Simulation summary

We ran r2SCAN on r2SCAN+rVV10 geometries on a surface O atom (bonded to 2 Ta, and to Zr of the adsorbate; 1.6 Å below the adsorbate-free surface's top heavy atom) beside the adsorbed product of the step O-H* + Zr(NEtMe)4 → O-Zr(NEtMe)3* + HNEtMe on a-Ta2O5 with OH coverage of 4.7 nm⁻² (adsorbed at an areal density of 0.79/nm²) (remark: one small patch, and a learned potential made the glass; the surface is metastable, as it has a lower form; the product may have lower forms) and found that its ground-state q_Bader(O) is -1.27 e and its QTAIM charge of O in the presence of the core hole, including the hole's charge is -0.79 e.
We ran r2SCAN+rVV10 on a superlattice of alternating (110) layers of perovskite SrTiO3 and SrZrO3 (Pc phase at zero stress, repeating sequence of 2 and 2 cation layers) (remark: not checked against measurements) and found that its effective coordination number of Ti is 5.4, its Δr_max(Ti) from the ideal site is 0.17 Å, its ⟨Zr–X⟩ bond length is 2.078 Å, its d_min of Zr bonds is 2.056 Å, its effective coordination number of Zr is 6 and its Δr_max(Zr) from the ideal site is 0.06 Å.
When the oxidative attack of H2O2 on the In–P bond of the In(OH)2(H2O)–PH2 cluster model of InP in water (microsolvated with 1 extra H2O, 1 mol·L⁻¹ etchant, oxidation in several steps) is calculated with ωB97M-V/SMD//B3LYP-D4 (remark: this method missed its lab check; probably too high, as this functional overestimates saddles with a long O-O bond; the metal has fewer neighbors than in many solids, so may react far more easily than its film; the metal may hold too few waters; ωB97M-V's barriers on metals are below measured ones), the gas-phase electronic contribution to the activation free energy at 25 °C is 201.1 kJ mol⁻¹, the continuum solvation component of the Gibbs free energy barrier at 25 °C is -50.7 kJ mol⁻¹, the ZPE contribution to ΔG‡ at 25 °C is -15.9 kJ mol⁻¹, the thermal enthalpy part of the Gibbs energy barrier at 25 °C is 9.1 kJ mol⁻¹ and the entropic contribution (−TΔS‡) to the Gibbs free energy of activation at 25 °C is -21.4 kJ mol⁻¹.
When the W_{In}-Zn_{Ga} associate in InGaZnO4 (space group No. 10) (Ga and Zn ordered in rows, charge +1, spin 1/2, on the In site with 6 O at a mean 2.19 Å, about C1 symmetry, nucleus: In with 6 O at 2.14 to 2.31 Å, 3.34 Å from the atom with the most spin, mean of 2 alike) is calculated with DD-PBE0 on HSE06 geometries, the e²Qq/h of ¹¹⁵In is 224 MHz and the spin density integrated over the atom's Voronoi cell is 0.015 electrons.
When CH3CH(CH3)OH* dissociation to CH3CH(CH3)O* and H* on Rh(111) with 1.9 preadsorbed methylcyclopentadienyl groups per nm² (A = 1.57 nm²) is calculated with rev-vdW-DF2 (remark: this method missed its lab check on clean surfaces' barriers; it binds differently on the clean surface; the clean surface's cell may differ in width), the TS energy shift, covered minus clean surface, gas-referenced is -0.06 eV.
We ran DD-RSH-CAM on Zn_{i} in tellurobismuthite (Bi2Te3) and found that its nearest-neighbour distance dNN of Zn (neighbour: Te), charge +2 is 2.60 Å.
When an O atom (bonded to 2 Ga and 1 Zn at 1.85 to 2.10 Å) in amorphous oxide with a metal composition of In:Ga:Zn = 1:3:6 (defect-free, melt-quenched sample 8) is calculated with r2SCAN with semicore states (remark: such values missed their lab check; a learned potential made the glass; the sign means little, as η is near 1), the ¹⁷O QCC (C_Q) is 5.63 MHz.
We ran r2SCAN ΔSCF on a Zn atom (neighbours O at 1.88, 1.91 and 2.01 Å; H at 1.93 Å; nearest metal In at 3.14 Å; 1.93 Å from the defect) at an O vacancy holding one H (charge +1; as H on metal; the missing O was bonded to 3 In and 1 Zn; nearest metals Zn at 2.0 Å, In at 2.1 Å, In at 2.2 Å, In at 2.8 Å and In at 3.5 Å) in non-crystalline In-Zn oxide of metal composition In:Zn = 2:1 (remark: not checked against measurements; a learned potential made the glass; without the cell's charged background, about 0.2 eV higher per unit of positive charge) and found that its XPS chemical shift ΔEb of the Zn 2p level relative to its mean in the defect-free film is 0.34 eV.
When missing oxygen atom in amorphous In-Si oxide with an In-to-Si atomic ratio of 5:1 (23 sampled electron trap sites, EF at the CBM) is calculated with HSE (remark: a learned potential made the glass; not checked against measurements), the fraction of sites with stable charge state +2 is 87 % and the fraction of sites with stable charge state 0 is 13 %.
When a freestanding nanowire (growth direction [100], diameter 1.32 nm) of ScAl (space group No. 221) (24 atoms per unit cell, composition Al12Sc12) is calculated with PBEsol on rescaled r2SCAN geometries, the g(EF), electronic density of states per atom at the Fermi level is 0.936 states/(eV atom).
We ran r²SCAN on Ti on one Ru site paired with Cl displaced from the center of a second, vacant Ru site in Ru (elemental ruthenium) (space group P6₃/mmc) (separated by 3.50 Å, their lattice sites by 3.79 Å, 2 host atoms adjacent to both, 3 Ru around Cl, 96-site supercell) and found that its closest Cl-Ru contact is 2.29 Å and its offset Δr(Cl) from the lattice site is 0.55 Å.
When an O atom (bonded to 2 Ga and 1 Zn at 1.85 to 2.00 Å) in amorphous Ga-Zn oxide (Ga:Zn = 1:1) (defect-free, quenched sample 5) is calculated with r2SCAN with semicore states (remark: such values missed their lab check; a learned potential made the glass; the sign means little, as η is near 1), the ¹⁷O QCC (C_Q) is -3.99 MHz.
When O_i close to the Si(110)–SiO2 boundary (3.2 Å into the amorphous SiO2 from interface 1, bonded to 2 Si at charge 0, bonded to 1 H + 1 Si at charge -2) is calculated with r²SCAN (remark: one site in one model; one charge is only metastable; its rebonding leaves an atom further out short of a bond; the defect moves or rebonds away from this site; not converged with the cell's size; the same calculation in HSE06 missed its lab check), the (0/-2) charge transition level above the Si VBM is 1.23 eV and the (-1/-2) charge transition level above the Si VBM is 0.98 eV.
When a Zn atom (with a share of the trapped electrons; neighbours O at 1.96 and 1.96 Å; nearest metal Zn at 2.37 Å; 4.57 Å from the defect) at interstitial H (charge -1; as a hydroxyl; nearest metals Zn at 2.4 Å, Zn at 2.4 Å, Ga at 2.5 Å, Zn at 2.9 Å and Zn at 3.1 Å) in non-crystalline Ga-Zn oxide of metal composition Ga:Zn = 1:2 is calculated with r²SCAN (remark: a learned potential made the glass; metals trap two of the electrons, and in HSE06 such forms are almost never as stable as charge +1; includes a lasting rearrangement of the glass), the additional s electron count in the atom's sphere compared with its defect-free value is 0.14.
When InAlP2 (space group P-4m2) in which Cd replaces 3.12% of the In atoms (3.4×10²⁰ cm⁻³) (long-range-ordered alloy, regularly spaced neutral dopants, constrained to the pristine r2SCAN cell, no SO coupling) is calculated with r²SCAN (remark: the same calculation in HSE06 missed its lab check), the m*_opt along c (rigid-band model of the undoped host at the same hole density) is 0.715 m_0 and the optical effective mass in the plane normal to c of the pure host with the Fermi level rigidly shifted to give the same hole density is 0.541 m_0.
When one impact of a neutral 5 eV H atom on unpassivated a-Al2O3 (θ = 0° from the surface normal, impact parameter b = 0.79 Å (O, depth 0.6 Å) and 0.88 Å (Al, depth 1.2 Å), T_slab = 0 K, depth = 0 at the topmost host atom, negative above) is calculated with r2SCAN molecular dynamics (remark: one trajectory, not a mean; a learned potential made the glass), the projectile nearest-neighbour distance after 0.3 fs is 2.82 Å, the projectile nearest-neighbour distance after 2.3 fs is 2.22 Å, the projectile nearest-neighbour distance after 4.3 fs is 1.65 Å, the projectile nearest-neighbour distance after 6.4 fs is 1.18 Å, the projectile nearest-neighbour distance after 9.1 fs is 0.95 Å and the projectile nearest-neighbour distance after 10.1 fs is 0.97 Å.
When the band of the O-H stretch of hydrogen-bonded OH bonded to Si (one mode per cell) at the reacting site before the step O-H* + (O)2MoCl3* → (O)3MoCl2* + HCl (earlier: MoCl5 binds at O-H and loses Cl as HCl, then the grafted group loses Cl as HCl to another O-H) on a-SiO2 surface at a coverage of 4.1 OH/nm² (simulation cell of 1.5 nm²) is calculated with rev-vdW-DF2 (remark: such values missed their lab check in r2SCAN+rVV10; one small patch, and a learned potential made the glass), the harmonic vibrational frequency is 3461 1/cm.
When TS2, oxidation of Si-Si by the HO2⁻ ion in water, cluster SiH2(SiH3)-SiH3 (silicon model) (4 further explicit waters, etchant at 1 mol/L, multistep oxidation; at this point: Si-O forms, Si-Si breaks, O-O breaks and H transfer) is calculated with B3LYP-D4/C-PCM, the length of the Si–Si bond to the leaving group is 2.500 Å, the imaginary-mode frequency νi (magnitude) is 378 1/cm, the incipient Si–O bond length is 2.632 Å and the entering group–reaction centre–leaving group angle is 40 °.
When the reaction Si-N + CH3OH → Si-OCH3 + H-N of one molecule with one Si-N bond in amorphous Si2N2O (at one 1.75 Å bond picked as typical, with the attacked Si bonded to 1 O and 3 N, and the leaving N to 3 Si at angles of 87° and 134° to the bond) is calculated with rev-vdW-DF2 on r2SCAN+rVV10 geometries (remark: the same calculation in r2SCAN+rVV10 missed its lab check on reaction energies; a learned potential made the glass; other bonds change too; the attacked bond doesn't fully break), the energy of reaction from the separated gas molecule and glass, negative when energetically favored is 1.78 eV.
We ran HSE on Se on C's site in C (space group Fd-3m) (charge -1, spin 1/2, about Cs symmetry, nucleus: C with 4 C at 1.52 to 1.56 Å, 2.54 Å from the atom with the most spin) (remark: this charge is never the stable one; probably depends on the cell's size) and found that its A_iso(¹³C) is 38.2 MHz, its b(¹³C) (where A∥ = a + 2b) is 0.60 MHz, its spin density integrated over the atom's Voronoi cell is 0.013 electrons, its s-orbital spin population in the atom's PAW sphere is 0.005 electrons and its net p-electron spin within the atom's projector augmented-wave sphere is -0.002 electrons.
When an O atom (bonded to 2 In, 1 Ga and 1 Zn; to 1 In, 1 Ga and 1 Zn without the defect; 3.96 Å from the defect) at an O vacancy with one H 2.2 Å away (charge -1; as H on metal; the missing O was bonded to 1 Ga and 2 Zn; the metals nearest to the vacant site are In at 1.6 Å, In at 1.8 Å, Ga at 2.5 Å, Zn at 2.6 Å and Zn at 3.2 Å) in amorphous oxide with a metal composition of In:Ga:Zn = 2:1:3 is calculated with r²SCAN (remark: not checked against measurements; a learned potential made the glass; the structure isn't a minimum in HSE06; metals trap two of the electrons, and in HSE06 such forms are almost never as stable as charge +1; includes a lasting rearrangement of the glass; without the cell's charged background, about 0.2 eV higher per unit of positive charge; with the core hole its sign may differ), the O 1s binding energy shift in the initial-state approximation, relative to the O mean in the pristine film is 0.26 eV and the change in the atom's initial-state O 1s binding energy on introducing the defect is 0.25 eV.
When the 13 O atoms (those within 4 Å of the defect) at an O vacancy (charge 0; the missing O was bonded to 4 Zn; nearest metals Zn at 1.6 Å, Zn at 1.7 Å, Zn at 1.8 Å, Zn at 1.8 Å and Ga at 3.5 Å) in amorphous oxide with a metal composition of In:Ga:Zn = 1:1:4 is calculated with r²SCAN (remark: not checked against measurements; a learned potential made the glass), the mean initial-state ΔEB(O 1s) relative to the same atoms with no defect is 0.02 eV.
When cyclo[CH(SiI)CHCHCHCH]* on Si-terminated Mo5Si3(110) is calculated with optB88-vdW//rev-vdW-DF2 (remark: the same calculation in rev-vdW-DF2 missed its lab check; a bond is so stretched that an adsorbate may be little more than its pieces), the reaction energy of formation from gaseous HI, SiH4, CH4 and H2 is 3.43 eV.
When the C_{O}-Sn_{Hf} associate in monoclinic HfO2 (space group No. 14) (O site in a shell of 4 Hf, mean radius 2.20 Å, charge states 0 and -1 with net moments of 2 μB and 1 μB respectively, the 0 state being metastable) is calculated with r²SCAN (remark: one charge is never the lowest (negative U); such energies were too low in their lab check), the vertical emission energy for radiative capture of an electron by the defect in charge state 0 is 1.78 eV and the vertical absorption energy for exciting an electron from the defect at charge -1 to the conduction band is 3.62 eV.
When an ordered monolayer of the carboxylic acid C5H10O2 (R-COOH → RCOO* + H*, R = butyl, H* on a surface anion) on pristine (001) facet of monoclinic-phase ZrO2 (Γ = 2.48 molecules nm⁻², 2/cell) is calculated with optB88-vdW on rev-vdW-DF2 geometries (remark: this kind of calculation missed its lab check; such changes were mostly too negative; the surface may rebuild to a lower form; includes a rearrangement of the surface), the work function shift relative to the uncoated surface, from the vacuum potential step in the absence of band bending is -1.49 eV.
When a Ga atom (bonded to 5 O; to 4 O without the defect; 3.38 Å from the defect) at an O vacancy holding two H (charge 0; as two H on metals; the missing O was bonded to 3 Ga; nearest metals Ga at 1.7 Å, Ga at 1.9 Å, Ga at 2.1 Å, Zn at 2.9 Å and Ga at 3.0 Å) in non-crystalline Ga-Zn oxide of metal composition Ga:Zn = 5:1 is calculated with HSE06 on r2SCAN geometries (remark: such values missed their lab check; a learned potential made the glass), the ⁷¹Ga quadrupolar coupling constant C_Q is 13.0 MHz.
We ran RPBE//r2SCAN+rVV10 on the etch step HCl(g) → Cl (on 1 Cu) + H (on 1 O), with the surface's Cu-Cu formed, and Cu-Cu parted (HCl splitting its H-Cl bond, starting over Cu and O) on uncovered Cu2O (111) crystal face (in-plane cell area of 1.24 nm²) (remark: not checked against measurements; the surface is metastable, as it has a lower form) and found that its E_rxn (product minus isolated reactants) is -1.11 eV.
We ran r2SCAN+rVV10 with HSE06 band edges on P_{i} in ordered Mg0.5Zn0.5Se (space group No. 115) (chemically ordered alloy, growth conditions giving the lowest formation energy, Δμ(P) = 0 eV with respect to elemental P) (remark: a lower state may be missing; not checked against measurements) and found that its formation energy E_f of the defect with charge +2 for a Fermi level at the top of the valence band is 1.14 eV, its formation energy E_f of the defect with charge +1 for a Fermi level at the top of the valence band is 1.41 eV, its formation energy E_f of the defect with charge 0 for a Fermi level at the top of the valence band is 2.81 eV, its formation energy E_f of the defect with charge -1 for a Fermi level at the top of the valence band is 4.53 eV and its defect formation energy at mid-gap is 2.81 eV.
We ran r2SCAN+rVV10 on the etch step I2(g) → I (on a further Si) + I (on a further Si), with the surface's Si-Si parted, and Si-H formed (the first reaction of I2 near the Si-Si back bond of (*Si)(*SiH)2SiI) on H-Si(110) surface with each top Si atom singly terminated (in-plane cell area of 1.25 nm²) and found that its vibrational zero-point correction to ΔE‡ with respect to the pre-reaction adsorption complex is 0.00 eV, its zero-point energy correction to the TS energy with respect to the isolated reactants is 0.01 eV, its ZPE correction to the reactant adsorption energy is 0.01 eV and its ΔZPE_rxn (separated reactants → product) is 0.01 eV.
When As-site-doped AlAs (F-43m) with 3.4×10²⁰ Se atoms per cm³ (1.56% of that sublattice) (periodic charge-neutral doping, pristine r2SCAN lattice constants, SOC not included) is calculated with HSE06 on r2SCAN geometries (remark: not checked against measurements), the band velocity at EF normalised to the undoped value after correction for band folding by the dopant array is 1.01, the spectral weight retained by the unfolded band at EF is 96 %, the Se character of the band at the Fermi surface is 2.0 % and the fraction of the band on the replaced host atom prior to doping, at the Fermi surface is 0.6 %.
We ran HSE on the C_{N}-Si_{B} associate in c-BN (charge +1, spin 1/2, about C3v symmetry, nucleus: N with 3 B at 1.57 Å and 1 Si at 1.69 Å, 2.81 Å from the atom with the most spin, mean of 3 alike) (remark: probably depends on the cell's size) and found that its net p-electron spin within the atom's projector augmented-wave sphere is 0.021 electrons.
We ran transition-state theory on HSE06-D3(BJ)//r2SCAN+rVV10 on the ligand transfer F* + AlCl(CH3)2 → CH3* + AlFCl(CH3), which hands CH3 to the added Zn atom (originally bonded to 5 F) on ZnF2(110) carrying one additional ZnF2 formula unit (cell area 1.65 nm²) (remark: r2SCAN+rVV10 missed its lab check on barriers; a higher saddle may lie on the way; a surface atom is also pulled from its site; the products lie above the transition state) and found that its log10 k_ads→TS (s⁻¹) at 150 °C, adsorbed state as reactant is 8.2, its log10 k_ads→TS (s⁻¹) at 250 °C, adsorbed state as reactant is 9.1 and its log10 k_ads→TS (s⁻¹) at 350 °C, adsorbed state as reactant is 9.7.